1. AlB2GaN6Sc2 (Cm): DFT (PBEsol) (remark: doubtful) hole eff. mass (directional harmonic avg.) 0.771 m_e
2. Si4TaTi (C2/m): DFT (r2SCAN) electronic density of states near the Fermi level (within about 0.4 eV) 0.373 states/eV per atom
3. Bi4Se5Te (C2/m), nanosheet, 2-layer-thick film: PBE+D3(BJ) ionisation energy 5.52 eV
4. AlAsGa2P2 (P3m1): DFT (PBEsol) a 3.902 Å, c lattice constant 9.566 Å, ρ_calc 3.993 g/cm³, ⟨dNN⟩ 2.373 Å, shortest nearest-neighbor distance 2.356 Å
5. GeSb2Se2Te2 (R3m), neutral missing tellurium atom (6-fold site), 28-atom cell, μi = μi(pure element): rVV10 formation energy 1.53 eV
6. AlIn3N4 (P-43m), substitutional cadmium impurity at the aluminum site, 1 of 4 replaced: DFT (r2SCAN) a 4.879 Å, doped-site bond distance d_avg, averaged over the 4 nearest neighbours 2.243 Å, relative change in volume per atom 2.829 %
7. RuCuAl4 (I422), (100) surface, 6.0 Å film: vdW-DF-C09 workfunction 4.18 eV
8. WMo3S8 (Imm2), Fe substituting for Mo (site 2 of 2), 1 in 6: PBE+D3(BJ) energy of substitution 2.84 eV
9. LaSiY (I4/mmm): PET-MAD-S 1.6 (machine-learned potential) bulk modulus 69 GPa
10. delta′-Ti2N (I41/amd): DFT (r2SCAN) electronic density of states near the Fermi level (within about 0.4 eV) 0.452 states/eV per atom
11. CNNbZr(11-20) surface (R3m), 8.0-Å-thick slab: rev-vdW-DF2 (remark: doubtful) electronic density of states near the Fermi level (within about 0.2 eV) 0.417 states/eV per atom
12. Ge2MoSi2W (Amm2), neutral missing silicon atom (next to 3 Ge, 3 Mo, 2 Si and 2 W), 36-atom cell, μi = μi(pure element): MACE-MPA-0 (machine-learned potential) formation energy 1.78 eV